r2SCAN+D3(BJ) gives Ga2SnI6 (R3) a lattice parameter a of 7.382 Å and a lattice parameter c of 23.21 Å.
HSE predicts that Ge_N (site 1 of 8) in ScInN2 (No. 160) (substituted fraction x = 1/24) has a calculated width of the largest electronic gap close to E_F of 0.600 eV and a calculated energy gap between occupied and unoccupied states of 0.000 eV.
HSE gives BaRhZn2 (R3m) a N(E) within ~0.4 eV of E_F of 0.415 states/eV per atom.
r2SCAN+rVV10 predicts that Pd substituting for Au in Au2Cu (I4/mmm) (1 in 18) has an energy of substitution of -0.43 eV.
r²SCAN predicts that N substituting for O (site 2 of 2) in CuAsO4 (C2/c) (6.25% N) has a net μ_spin per cell of 1 μB and a maximum local spin moment of 0.722 μB.
GGA-PBEsol predicts that Na5LiBi2O8 (No. 65) (remark: doubtful: it relaxed to a cell whose proportions differ from the given one's by over 8%) has a formation enthalpy of -1.41 eV per atom.
r²SCAN gives a neutral H interstitial in LuPdAs (P31m) (27-atom cell, from the pure elements) a formation energy E_f of 0.78 eV.
r²SCAN predicts that a (10-10)-oriented slab of Zr3O (ca. 8 Å thick, outermost oxygen exchanged for carbon) has a WF of 3.00 eV.
GGA-PBEsol predicts that a neutral Ru-on-Hf antisite (site 2 of 3) in Hf5ZrRu6 (Cmmm) (36-atom cell, from the pure elements) has a formation energy E_f of 3.13 eV.
r2SCAN+rVV10 gives Se_S^{0} (site 5 of 5) in Pb5SnS5Se (No. 6) (vs. pure elements, 24 atoms/cell) a formation energy E_f of 0.15 eV.
PBEsol+DMFT predicts that the (001) surface of MnO2 (Fd-3m) (6.0 Å film) (remark: not the ground state) has a largest local d moment surviving at long times in the paramagnet of 2.908 μB and a max. d-shell μ_inst of 3.111 μB.
BEEF-vdW predicts that SrIn5 (P6/mmm) (remark: doubtful) has a N(E) within ~0.4 eV of E_F of 0.566 states/eV per atom.
HSE predicts that a (0001)-oriented slab of RhPd (~9 Å thick ({0001} of the parent hexagonal lattice), outermost Pd replaced by Li) has a WF of 3.43 eV.
GGA-PBEsol predicts that the (100) surface of Pb4Se3Te (Imm2) (15.5 Å film) has an E_vac − E_CBM of 4.07 eV.
vdW-DF3-opt2 gives a (110)-oriented slab of Ir2Co2NiAl5 (~8 Å thick ({101} of the parent tetragonal lattice)) a N(E) within ~0.2 eV of E_F of 0.599 states/eV per atom.
MS-PBEl predicts that RhIn2S4 (No. 74) has a N(E) within ~0.4 eV of E_F of 0.248 states/eV per atom.